Formula & Space group & System & Functional & Remark & Isotropic ¹¹⁵In hyperfine coupling a [MHz] & Axial ¹¹⁵In hyperfine coupling b (A∥ = a + 2b) [MHz] \\
\hline
bixbyite In2O3 & Ia-3 & Mo on In's site, charge +1, spin 1, on the In site with 6 O at a mean 2.19 Å, about C2 symmetry, nucleus: In with 6 O at 2.17 to 2.26 Å, 3.82 Å from the atom with the most spin, mean of 2 alike & PBEsol on HSE06 geometries & the isotropic part lacks core polarization & 74.3 & 0.68 \\
ZnGaInO4 & P2/m & W_In–Va_In pair, Ga and Zn ordered in rows, charge -1, spin 1/2, on the In site with 6 O at a mean 2.19 Å and the In site with 6 O at a mean 2.19 Å, about C1 symmetry, nucleus: In with 6 O at 2.15 to 2.25 Å, 3.35 Å from the atom with the most spin & PBEsol on HSE06 geometries & sensitive to the k-mesh; the isotropic part lacks core polarization & 773 & 4.77 \\